First-principles data

A two-dimensional crystal of Cr2IBr5 (+2% biaxial strain in its plane) was studied in PBEsol, where its net moment equals 0.75 μB per atom.

rhombohedral Ag2Ni3 (R-3m) was studied in AM05, where its net moment equals 0.00 μB per atom.

Within PBE, tetragonal MnSe (I-4m2) (-2.4% biaxial strain in the (110) plane) is found to have a net moment of 0.00 μB per atom.

tetragonal Fe2CoPd (P4/mmm) (-4.5% biaxial strain in the (001) plane) was studied in PBE, where its net moment equals 1.83 μB per atom.

When unstrained CoPt (tetragonal, P4/mmm) is measured, the saturation moment per atom is 1.18 μB. Bh-ordered CoPt (on the lattice of CoAg) was studied in optB86b-vdW, where its net moment equals 1.10 μB per atom.

Within LDA, cubic GdPt3 (Pm-3m) (on the lattice of GdIr3) is found to have a net moment of 1.76 μB per atom.

Within revPBE, hexagonal RbNiI3 (P63/mmc) is found to have a net moment of 0.40 μB per atom.

MnZn (Pm-3m) was studied in PBEsol, where its net moment equals 1.40 μB per atom.

Within PBE, Co5B2Si2 (P63/mmc) is found to have a net moment of 0.00 μB per atom.

Within r2SCAN, hexagonal KMnBO3 (P63/mmc) is found to have a net moment of 0.00 μB per atom.

Within PBEsol, Ni3Cu4 (I4/mmm) (at 8 GPa) is found to have a net moment of 0.10 μB per atom.

MnCl2 (C2/m) (+3% shear strain between [010] and [100]) was studied in LDA+U, where its net moment equals 0.00 μB per atom.

Within r2SCAN, monoclinic IrCo2Ni (P21/m) is found to have a net moment of 1.24 μB per atom.

Within rSCAN, cubic Pb2FeCoO6 (Fm-3m) is found to have a net moment of 0.60 μB per atom.

Within WC, CdCuO2 (R3m) (+0.5% uniaxial strain along [0001]) is found to have a net moment of 0.00 μB per atom.

Within TPSS, orthorhombic Co2PtPd (Cmmm) (spins ferromagnetic) is found to have a net moment of 1.14 μB per atom.